We ran HSE06 on r2SCAN geometries on an O atom (bonded to 2 In, 1 Ga and 1 Zn; 3.59 Å from the defect) at interstitial H (charge -1; as a hydroxyl; nearest metals Ga at 2.5 Å, Ga at 2.7 Å, In at 2.8 Å, Ga at 3.2 Å and Zn at 3.2 Å) in amorphous InGaZnO4 (remark: such values missed their lab check; a learned potential made the glass; it may ionize in a larger cell; metals trap two of the electrons, and in HSE06 such forms are almost never as stable as charge +1; includes a lasting rearrangement of the glass) and found that its quadrupole coupling C_Q of ¹⁷O is 2.75 MHz.
When an O atom (bonded to 2 In and 2 Zn; 3.14 Å from the defect) at an O vacancy holding one H (charge +1; as H on metal; the missing O was bonded to 3 In and 1 Zn; nearest metals In at 1.9 Å, Zn at 2.0 Å, In at 2.5 Å, In at 3.1 Å and Zn at 3.5 Å) in In-Ga-Zn oxide (amorphous, 4:2:3 metal atomic ratio) is calculated with LAK on r2SCAN geometries (remark: such values missed their lab check; a learned potential made the glass), the quadrupole coupling C_Q of ¹⁷O is 2.66 MHz.